Computed values

Crystal, Symmetry, System, Theory, Remark, Result
cubic yttrium(III) oxide, "Ia-3, No. 206", Zn at an interstitial site, HSE06, the guest may have taken a host atom's site, minimum Zn–O interatomic distance in charge state -2 2.33 Å
rhombohedral yttrium oxide fluoride, "R-3m, No. 166", Zn replacing Y, HSE06, this charge state isn't settled, minimum Zn–O interatomic distance in charge state -1 2.03 Å; displacement of Zn from the lattice site in charge state -1 0.46 Å; minimum Zn–O interatomic distance in charge state -3 2.53 Å; displacement of Zn from the lattice site in charge state -3 0.02 Å